Simulation summary

InGaZnO₄ in the amorphous state, In atom (neighbours O at 2.02, 2.05, 2.12 and 2.22 Å; nearest metal Zn at 3.28 Å; 3.05 Å from the defect) at an O vacancy (charge +2; the missing O was bonded to 3 In and 1 Ga; nearest metals In at 2.1 Å, Ga at 2.3 Å, In at 2.5 Å, In at 3.0 Å and Ga at 3.3 Å)
functional: r²SCAN
remark: not checked against measurements; a learned potential made the glass; includes a lasting rearrangement of the glass; without the cell's charged background, about 0.2 eV higher per unit of positive charge; with the core hole its sign may differ
In 1s XPS binding energy shift (initial-state approximation) referenced to the mean of all In sites in the defect-free film: 0.52 eV
defect-induced initial-state shift in the In 1s binding energy of the same atom: 0.63 eV